Calculated properties

When C on O's site next to Sn on In's site in bixbyite In2O3 (space group Ia-3) (in its lowest form at each charge) is calculated with r²SCAN (remark: the pair may not be bound; not checked against measurements), the V_rel (q = +2, E_F = VBM) is 5.4 Å3 and the trace of the relaxation volume tensor for q = +2, E_F at the CBM is 16.2 Å3. When a defect pair of substitutional aluminum on the silicon site and substitutional aluminum on the silicon site in sinoite (N2OSi2) (most stable geometry for each charge state) is calculated with HSEsol (remark: not checked against measurements), the V_rel (q = +1, E_F = VBM) is 10.5 Å3 and the trace of the relaxation volume tensor for q = +1, E_F at the CBM is 20.0 Å3. When a fluorine interstitial in trigonal NV2 (space group P-31m, no. 162) (energetically preferred site, F with 6 V and 8 N neighbors) is calculated with r²SCAN (remark: rough, from a coarse k-mesh), the relaxation volume is 5.5 Å3. We ran DD-r2SCAN on a defect pair of substitutional sulfur on the carbon site and a silicon vacancy in 4H-CSi (most stable geometry for each charge state) (remark: the spin is unsure; not checked against measurements) and found that its relaxation volume of the defect with charge 0 is 7.7 Å3, its biaxial strain coefficient of the formation energy, (001) plane, tensile strain positive, charge state q = 0 is -225 meV/% and its slope of defect formation energy vs. axial tensile strain, uniaxial stress in the [100] direction, q = 0 is -90 meV/%.